Simulation summary

Ta4Mo in I4/m, #87 by Eliashberg theory (on r2SCAN's linear response, with PBEsol's spin-orbit correction) => ξ_clean (r²SCAN, incl. spin-orbit coupling correction, if any) 91 nm, λ⟨ω²⟩ (r2SCAN, with any SOC correction) 185 meV², ω_log (r2SCAN, with any SOC correction) 14.2 meV
RhAuBi2 in P-3m1, #164 by DFT-r2SCAN => V/N 23.4 A^3/atom
Th3Au (023) surface in Cmcm, #63 by r2SCAN+rVV10 => work function Φ 3.56 eV
chalcopyrite TlCuSe2 by r2SCAN+rVV10 => net magnetization 0.00 μB/atom
YAlO3 in Pnma by DFT-r2SCAN => lattice contribution to the thermal conductivity along a at 300 K (Boltzmann transport, r2SCAN functional) 9.72 W/(m K), phonon thermal conductivity along b at 300 K from r²SCAN Boltzmann transport calculations 12.24 W/(m K), κph ∥ c (300 K, BTE, r2SCAN) 11.85 W/(m K), mean free path above which phonons carry half of the heat at 300 K (Boltzmann transport, r²SCAN) 81.2 nm, isotopically pure average lattice thermal conductivity at 300 K (r2SCAN, BTE) 11.30 W/(m K), relative weight of four-phonon processes in the scattering of heat-conducting phonons at 300 K (r2SCAN Boltzmann transport) 3.5 %; vs observed: thermal conductivity = 11 W/(m K) (orthorhombic, single crystal, 300 K, undoped), thermal conductivity = 11 W/(m K) (orthorhombic)
Ga5P3Se3 in Pmm2, #25 by r2SCAN+rVV10 => enthalpy of formation -0.59 eV/atom
Nb3Te2 in I4/mmm by r2SCAN+rVV10, quasi-harmonic to first order => average Grüneisen parameter at 300 K (r2SCAN) 0.79
BaZnOTe in Cmcm, #63 by DFT-r2SCAN => calculated electronic band gap 2.02 eV
CuIn2PSe2 in I-4m2, #119 by r2SCAN+rVV10 => G 26 GPa, E 69 GPa
Na4Sr2SiAs4 in Cc by DFT-HSE06 => calculated electronic band gap 1.26 eV
ordered Cd0.75Zn0.25S in P-43m, #215 by DFT-r2SCAN => lattice contribution to the thermal conductivity along a at 300 K (Boltzmann transport, r2SCAN functional) 10.66 W/(m K), phonon thermal conductivity along b at 300 K from r²SCAN Boltzmann transport calculations 10.66 W/(m K), κph ∥ c (300 K, BTE, r2SCAN) 10.66 W/(m K), mean free path above which phonons carry half of the heat at 300 K (Boltzmann transport, r²SCAN) 138.9 nm, isotopically pure average lattice thermal conductivity at 300 K (r2SCAN, BTE) 11.17 W/(m K), relative weight of four-phonon processes in the scattering of heat-conducting phonons at 300 K (r2SCAN Boltzmann transport) 27.7 %
ErZnAsO in P4/nmm by DFT-r2SCAN => bulk modulus K 87 GPa
Fe3Co4Ge in R-3m, #166 by DFT-r2SCAN => calculated electronic band gap 0.00 eV
Cr8Rh in I4/mmm, #139 by DFT-r2SCAN => largest atomic magnetic moment 2.61 Bohr magnetons, spontaneous magnetization 0.00 T, unsigned degree of spin polarisation at EF 0.00 %, min(E_non-FM) − EFM -301 meV per magnetic atom
MoBe in Pm-3m, #221 by DFT-r2SCAN => V/N 11.9 A^3/atom
LiGe3SbTe5 in R3m, #160 by HSE06+D3 => calculated minimum direct band gap 0.82 eV, volumetric mass density 6.38 g/cc, energy above the convex hull of competing phases 14 meV atom⁻¹